DFT results

formula	symmetry	system	method	remark	result
ScZrN₂(101̄0) surface	No. 166	9.2-Å-thick slab	HISS	doubtful: it includes the strain energy of another functional's geometry	E_surf 3.04 J/m²
KBiSeTe	R3m	(11-20) surface, 4.4 Å film	GAM	-	E_surf 0.14 J/m²
AlB₃N₂P₂	No. 8	-	HSE12	-	strong optical absorption onset E_onset at 10 μm⁻¹ 3.797 eV; reflectance (589 nm) 19.38 %; 589 nm refractive index 2.573; optical constant k at λ = 589 nm 0.000; 193 nm refractive index 2.741; optical constant k at λ = 193 nm 1.348
pyrite-type SnO2	Pa-3	Ca substituting for Sn, 1 in 16	PBEsol	-	substitution energy 1.16 eV
YSiO	No. 166	neutral N at an interstitial site (Nᵢ), 24-atom supercell, elemental reference states	LDA	doubtful: it includes the strain energy of another functional's geometry	ΔE_f -0.32 eV
U₂Co₂In(1 0 0) surface	No. 127	11.0-Å-thick slab	PBEsol	-	E_surf 1.90 J/m²
CoNiCu₂(112̄0) surface	No. 166	7.4-Å-thick slab	PBEsol	-	density of states within about 0.2 eV of the Fermi energy 0.976 states/eV per atom; spin polarization near the Fermi level -58.85 %; largest single-site spin moment (m_max) 1.826 Bohr magnetons
Mg₂AlGa₃O₈	No. 166	-	HSE06	-	Debye temperature from elastic constants 666.1 K
Mn₃Si(0 0 1) surface	No. 59	8.5-Å-thick slab	PBEsol	doubtful	density of states within about 0.2 eV of the Fermi energy 0.979 states/eV per atom; spin polarization near the Fermi level 7.91 %; largest single-site spin moment (m_max) 2.513 Bohr magnetons
Cs₂PSe₅	No. 2	neutral Cs-site vacancy (V_{Cs}) (8-fold site), 32 atoms per supercell	r2SCAN	-	calculated width of the largest electronic gap close to E_F 1.860 eV; calculated E_LUMO − E_HOMO 0.000 eV
Pd₇SnGe₂	No. 139	-	HISS	-	density of states within about 0.2 eV of the Fermi energy 0.276 states/eV per atom
HfPt₂Cu(0 0 1) surface	No. 59	9.6-Å-thick slab	BEEF-vdW	-	density of states within about 0.2 eV of the Fermi energy 0.359 states/eV per atom
CrWCN	P3m1	P substituting for N, 1 in 9	HSE06	-	density of states within about 0.4 eV of the Fermi energy 0.346 states/eV per atom
La2Co4Ge3P	P4mm	K substituting for La (next to 8 Co, 6 Ge, 4 La and 4 P), 1 in 6	r2SCAN	doubtful	density of states within about 0.4 eV of the Fermi energy 0.598 states/eV per atom; spin polarization near the Fermi level 8.76 %; cell spin magnetic moment 6.511 Bohr magnetons; largest single-site spin moment (m_max) 1.029 Bohr magnetons
CaNi₄Si₂	No. 136	-	r2SCAN	-	ΔE_f -0.51 eV atom⁻¹
MgLa₂Au₃Ga₄	No. 115	neutral Ga-site vacancy (V_{Ga}) (site 2 of 3), 30 atoms per supercell	HISS	-	density of states within about 0.4 eV of the Fermi energy 0.418 states/eV per atom
Ir₄Co₅	-	film with its surfaces parallel to the (110) planes, ≈11-Å-thick layer, film plane {100} in the underlying cubic frame	r2SCAN	-	magnetic moment 1.26 Bohr magnetons per atom
Zn4S3Se	P63mc	As substituting for Se, 1 in 6	r2SCAN+D3(BJ)+SOC	doubtful: it includes the strain energy of another functional's geometry	substitution energy 2.14 eV
TaPt₂SSe₅	No. 8	neutral Ta-site vacancy (V_{Ta}), 36-atom supercell, elemental reference states	r2SCAN+D3(BJ)	-	ΔE_f 2.45 eV
CsAcS2	R-3m	(11-20) surface, 11.1 Å film	PBEsol	-	VBM depth below vacuum 3.97 eV
Sr2Ca2SO3	Imm2	-	PBEsol	-	ΔE_f -2.57 eV atom⁻¹
GeSb₄STe₆	No. 164	substitutional Ti impurity at the Sb site (Ti_{Sb}) (next to 6 Te), on 1 of 16 sublattice sites	r2SCAN+rVV10	doubtful: the run may have ended in a false, metastable or unconverged electronic or spin state	calculated width of the largest electronic gap close to E_F 0.316 eV; calculated E_LUMO − E_HOMO 0.000 eV
V₃Mn(1 1 0) surface	No. 225	4.1-Å-thick slab	PBEsol	-	density of states within about 0.2 eV of the Fermi energy 1.289 states/eV per atom
TiNbAl₂	No. 123	neutral antisite Ti on the Al sublattice (Ti_{Al}), 32 atoms per supercell	r2SCAN	-	average outward relaxation of the first-neighbor shell around the defect -0.015 Å; largest displacement of a host atom 0.039 Å